DFT results

a single silicon atom on the (0001) face of cobalt was studied in RPBE, where its d$_{min}$(adatom–Co) at the saddle point of the lowest-energy hopping path equals 2.21 Å, its saddle-point height over the outermost atom of the clean surface, lowest-energy hopping path equals 1.74 Å, its Bader charge at the saddle point for the most favorable hop equals 0.27 e and its adatom local spin magnetic moment, magnitude, by Hirshfeld analysis at the saddle of the minimum-barrier hop equals 0.13 μ_B.